Computed values

Formula  Space group  Functional  B_0 [GPa]
GaIn3N3As  #156  DFT (PBEsol)  105
CoNi2Ag3Al6  #6  MACE-MPA-0 (machine-learned potential)  123
KSrAs  #129  DFT (PBEsol)  19
CrCo3Te4  P-43m  MACE-MPA-0 (machine-learned potential)  34
Ta4Cr2C3  #156  PET-OMat-S (machine-learned potential)  227
Pd2S3  R-3m  rVV10  74
Rb2LaYO4  #10  SevenNet-l3i5+D3(BJ) (machine-learned potential)  78
Cr5Ni  Cmmm  MEAM (force field)  192